{"formula": "non-crystalline SiO₂ with 4.1 F atoms per square nanometre", "case": "etch step (*O)SiF3 + Cl(g) → *O• + SiClF3(g) (Cl• breaking the last Si-O back bond, from the Si side; once the site has reacted with 2 HF), at a site where one Si atom starts bonded to F at 1.56, F at 1.57, F at 1.57, O at 1.60 Å, 1.45 nm² cell", "xc": "r²SCAN+rVV10", "remark": "this method missed its lab check on barriers; one patch of a glass that a learned potential made; one site of one small amorphous model; semilocal DFT tends to lower or remove radicals' barriers; the surface is metastable, as it has a lower form", "barrier height measured from the adsorbed state [eV]": 1.40, "reverse reaction barrier with the products still adsorbed [eV]": 0.21, "Ea,overall (largest rise from any state to a later one, incl. desorption) [eV]": 1.75}
{"formula": "monoclinic HfO₂", "case": "complex of a Sc atom occupying a Hf lattice site and a Lu atom occupying a Hf lattice site, in its lowest form at each charge", "xc": "DFT-HSE06", "remark": "the pair may not be bound; not checked against measurements", "Ω_rel for q = -2 with EF at the valence-band maximum [Å3]": 6.4, "relaxation volume in charge state -2 with the Fermi level at the conduction band minimum [Å3]": 6.3, "strain derivative of the defect formation energy, dE_f/dε, for biaxial tension in the (001) plane, q = -2, EF at the VBM [meV/%]": -172, "strain sensitivity of the charged-state formation energy at the VBM, q = -2, uniaxial tensile stress along [100], signed per unit tensile strain [meV/%]": -114}
{"formula": "bare rutile SnO2(110)", "case": "etch step CCl4(g) → CCl3 (near the surface, with no covalent bond to it) + Cl (on 1 Sn), where the CCl3 is held as a cation (CCl4 breaking its C-Cl bond), 1.29 nm² cell", "xc": "r²SCAN+rVV10", "remark": "sensitive to the slab's thickness", "ΔE_ZPE, adsorbed reactant to TS [eV]": 0.00, "ΔZPE (separated reactants → TS) [eV]": 0.02, "zero-point energy correction to the adsorption energy prior to reaction [eV]": 0.02}
{"formula": "bare β-Ga2O3(010)", "case": "Ga atom (in C4H10Ga; bonded to 2 C, and to 2 O of the surface) of reacted GaEt3 (split into C4H10Ga (on O) and C2H5 (on Ga)), coverage 0.73 per nm²", "xc": "r²SCAN ΔSCF on r²SCAN+rVV10 geometries", "remark": "its lab check passed, but had no case like this; the surface is metastable, as it has a lower form; its calibration, in a metal, may not carry over; other products may be lower", "EB(Ga 2p3/2) (adsorbate-free surface E_vac = 0, calibrated to one experimental line) [eV]": 1122.88}
{"formula": "β-phase Si₃N₄(0001) with mixed surface termination, 6.0 NH₂ plus 6.0 NH per nm²", "case": "etch step (*N)2(*NH)SiF + HF(g) + NH3(g) → (*N)2SiF2···*NH2 + NH3(g) (HF adding across the Si-N back bond (to *NH), with NH3 as the proton's relay), 1.50 nm² cell", "xc": "transition-state theory on ωB97M-V//r²SCAN+rVV10 with a CCSD(T) cluster correction", "remark": "r2SCAN+rVV10 missed its lab check on barriers", "log10 of the rate coefficient in s⁻¹ for crossing the activation barrier from the adsorbed state, 25 °C": -19.4, "log10 of the rate coefficient in s⁻¹ for crossing the activation barrier from the adsorbed state, 250 °C": -6.0, "log10 of the rate coefficient in s⁻¹ for crossing the activation barrier from the adsorbed state, 600 °C": 1.0}
{"formula": "GaInO₄Zn", "case": "lattice O atom given an initial recoil energy, layered, Ga/Zn-ordered structure, axes b < a < c, bonded to 3 In and 1 Zn, 182-atom cell at 0 K, kicked along [-0.12 -1 0.98], 48° from pointing at a bonded neighbour, on a line that passes 0.6 Å from the Ga atom 4.5 Å ahead", "xc": "r²SCAN molecular dynamics", "remark": "this method missed its lab check in oxides; may be off, as a trajectory didn't conserve energy well", "threshold displacement energy for any permanent damage [eV]": 15.0, "TDE for Frenkel pair production (PKA or any other atom) [eV]": 15.0}
{"formula": "w-AlN", "case": "Hg atom occupying an Al lattice site, charge +1, spin 1, about Cs symmetry, nucleus: N with 3 Al at 1.85 to 1.90 Å and 1 Hg at 2.11 Å, 3.52 Å from the atom with the most spin, mean of 2 alike", "xc": "DFT-HSE06", "¹⁴N A-tensor eigenvalue of smallest magnitude [MHz]": -1.87, "intermediate-magnitude principal value of the ¹⁴N hyperfine tensor [MHz]": -3.49, "A(¹⁴N) principal value (largest in magnitude) [MHz]": 9.14, "part of the ¹⁴N hyperfine constant a_iso due to core-electron spin polarization [MHz]": -4.57}
{"formula": "HfZrO4", "sg": "Pc", "case": "W on Hf's site next to a vacancy of Hf, polar orthorhombic phase, Hf and Zr in alternate (001) planes, charge -3, spin 1/2, about C1 symmetry, nucleus: Zr with 7 O at 2.03 to 2.26 Å, 3.42 Å from the atom with the most spin", "xc": "DFT-HSE06", "remark": "hardly checked against measurements for such a metal; the isotropic part is numerically unsure by about 3 MHz; the isotropic part lacks core polarization", "smallest-magnitude principal value of the ⁹¹Zr hyperfine tensor [MHz]": -6.17, "⁹¹Zr hyperfine interaction tensor eigenvalue of second-largest magnitude [MHz]": -6.82, "⁹¹Zr principal hyperfine coupling constant of largest magnitude [MHz]": -8.52}
{"formula": "dissociation of adsorbed SiH₃CH₂CHCH₂ into adsorbed CH₂CHCH₂ and SiH₃ on Ni/Si-terminated NiSi(010) (lattice parameters b < a < c)", "xc": "harmonic transition-state theory on optB88-vdW//rev-vdW-DF2", "remark": "the same calculation in rev-vdW-DF2 missed its lab check on barriers; a pose with a barely broken bond is lower; a much lower path may exist", "log10 of the reverse rate constant in s⁻¹ at 300 °C, per site at unit coverages": 2.9}
{"formula": "Al-precovered Ru(0001) (13.8 Al per nm²) with adsorbed RuF₅", "case": "1.02 nm² cell", "xc": "RPBE//rev-vdW-DF2", "remark": "the same calculation in rev-vdW-DF2 missed its lab check on clean surfaces; an adsorbed state may be short-lived; it may split as it lands", "surface binding energy of the adsorbate, Eb (negative if bound) [eV]": -5.32, "change in adsorption energy relative to the clean surface (positive = weaker binding) [eV]": -2.50}
{"formula": "ordered GeSe₀.₇₅S₀.₂₅", "sg": "No. 2", "case": "Gd atom occupying a Ge lattice site, an ordered alloy, on the 2i site with 1 S + 2 Se neighbours at a mean 2.53 Å, with the pure elements as reservoirs", "xc": "r²SCAN+rVV10 with HSE06 band edges", "remark": "not converged with the cell's size; the guest's 4f shell is frozen; not checked against measurements", "formation energy (EF = Eg/2) [eV]": -3.89, "defect charge state q (EF at midgap) [e]": 1}
{"formula": "MgO", "sg": "No. 225", "case": "complex of an O vacancy and a Li atom occupying a Mg lattice site, charge 0, spin 1/2, about C4v symmetry, nucleus: Mg with 5 O at 2.04 to 2.12 Å, 3.12 Å from the atom with the most spin, mean of 4 alike", "xc": "PBEsol on HSE06 geometries", "²⁵Mg NQCC [MHz]": 6.41, "site spin magnetisation (Voronoi-cell integration) [electrons]": 0.125}